Computed values

Q: What does r2SCAN give for the (010) surface of Na2Y2B2TeO10 [P21/c] (on: anion)?
A: The anion-site hydrogen adsorption energy ΔE<sub>ads</sub> is 0.17 eV.

Task: estimate the r2SCAN+rVV10 result for rhombohedral CsTiTe<sub>2</sub> [No. 166].
Answer: E<sub>f</sub> -1.03 eV atom⁻¹

Task: estimate the r2SCAN+U result for tetragonal MnTi<sub>2</sub>O<sub>6</sub> [No. 136].
Answer: net magnetization 0.00 μB/atom

Task: estimate the r2SCAN result for PdAs2 [Pa-3].
Answer: modulus of rigidity (G) 64 GPa and Young modulus 163 GPa

Task: estimate the r2SCAN+rVV10 result for monoclinic Sr<sub>3</sub>GaN<sub>3</sub>(10-2) surface [No. 14].
Answer: surface energy per unit area 1.07 J/m²

Task: estimate the r2SCAN result for tetragonal CoNi<sub>7</sub>Si<sub>16</sub>H [No. 107] (without spin polarization).
Answer: V/N 12.5 Å^3/atom

Q: What does r2SCAN give for orthorhombic KH<sub>4</sub>B<sub>5</sub>C<sub>2</sub>O<sub>8</sub> [No. 28]?
A: The D<sub>calc</sub> is 1.74 g/cm³, the E<sub>hull</sub> (compound itself excluded from the hull) is 68 meV atom⁻¹ and the cohesive energy per atom is 5.76 eV atom⁻¹.

Task: estimate the GW (G0W0 from r2SCAN) result for MgGa2GeP4 [I-42m] (start: r²SCAN).
Answer: calculated energy gap 2.38 eV

Q: What does r2SCAN give for Sc2Co21B6 [Fm-3m]?
A: The E<sub>f</sub> is -0.19 eV atom⁻¹.

Task: estimate the r2SCAN result for Y6HfTcSi8O28 [P1].
Answer: modulus of rigidity (G) 58 GPa and Young modulus 149 GPa

Task: estimate the r2SCAN+rVV10 result for monoclinic GaAlS<sub>3</sub> [No. 9].
Answer: modulus of rigidity (G) 28 GPa and Young modulus 68 GPa

Task: estimate the r2SCAN result for cubic Ni<sub>21</sub>Ga<sub>2</sub>B<sub>6</sub> [No. 225].
Answer: V/N 9.6 Å^3/atom

Q: What does r2SCAN+rVV10 give for monoclinic CoRuSbTe<sub>3</sub> [No. 4]?
A: The net magnetization is 0.00 μB/atom.

Q: What does r2SCAN give for orthorhombic CaIn<sub>2</sub>S<sub>4</sub> [No. 66]?
A: The D<sub>calc</sub> is 3.86 g/cm³, the E<sub>hull</sub> (compound itself excluded from the hull) is 41 meV atom⁻¹ and the cohesive energy per atom is 3.88 eV atom⁻¹.
In experiments on CaIn2S4 (spinel, Fd-3m), the density is 4.1 g/cm³.

Task: estimate the r2SCAN, against HSE06's band edges result for the nickel interstitial (Ni<sub>i</sub>) in cubic SrLa<sub>2</sub>O<sub>4</sub> [No. 227].
Answer: depth of the donor charge transition level from the CBM 2.26 eV, trap depth of the deepest defect level, relative to the nearest band edge 2.35 eV and acceptor level above the VBM 4.88 eV

Task: estimate the r2SCAN result for tetragonal YCr<sub>4</sub>C<sub>4</sub>(100) surface [No. 87].
Answer: r2SCAN molecular adsorption energy of NH<sub>3</sub> -1.11 eV

Q: What does r2SCAN+rVV10 give for the (110) surface of Mg2Sn7Te10 [P4/mmm] (remark: perhaps lowered by a distortion)?
A: The surface energy per unit area is 0.32 J/m².

Q: What does r2SCAN give for a neutral O vacancy in Ca2WTeO8 [P2/c] (O-rich)?
A: The formation enthalpy is 2.13 eV.

Q: What does r2SCAN give for monoclinic Sm<sub>6</sub>Ge<sub>2</sub>RuS<sub>14</sub> [No. 4]?
A: The modulus of rigidity (G) is 36 GPa and the Young modulus is 91 GPa.

Q: What does r2SCAN+rVV10 give for cubic SrBi<sub>3</sub>Te<sub>4</sub> [No. 221]?
A: The E<sub>f</sub> is -0.54 eV atom⁻¹.

Q: What does r2SCAN+rVV10 give for monoclinic RbHf<sub>4</sub>Cl<sub>5</sub> [No. 13]?
A: The D<sub>calc</sub> is 6.74 g/cm³, the E<sub>hull</sub> (compound itself excluded from the hull) is 42 meV atom⁻¹, the cohesive energy per atom is 5.05 eV atom⁻¹ and the N(E<sub>F</sub>) is 0.04 per eV per atom.

Task: estimate the r2SCAN+rVV10 result for CsNb8Si2Te8 [P4/m].
Answer: V/N 27.1 Å^3/atom

Task: estimate the r2SCAN+rVV10 result for tetragonal YSi [No. 141].
Answer: V/N 21.6 Å^3/atom

Q: What does HSE06 give for rhombohedral Rb<sub>2</sub>Sr<sub>3</sub>Si<sub>4</sub>Te<sub>4</sub>O<sub>24</sub> [No. 148]?
A: The calculated smallest direct gap is 5.47 eV.